Calculated properties

cubic BAs in F-43m, Mo on B's site, charge -1, no free-carrier scattering, 1e20 defects/cm³ by HSE06 (partly with r2SCAN force constants) + T-matrix and Boltzmann transport (remark: the same calculation in r2SCAN missed its lab check on dopants that give free carriers; from a small supercell, whose images affect the defect strongly) => defect contribution to the mean phonon scattering rate at 1.5 THz 0.84 ns⁻¹, defect contribution to the mean phonon scattering rate at 2 THz 3.9 ns⁻¹, defect contribution to the mean phonon scattering rate at 3 THz 250 ns⁻¹, defect contribution to the mean phonon scattering rate at 4 THz 96 ns⁻¹, defect contribution to the mean phonon scattering rate at 6 THz 86 ns⁻¹, defect contribution to the mean phonon scattering rate at 8 THz 43 ns⁻¹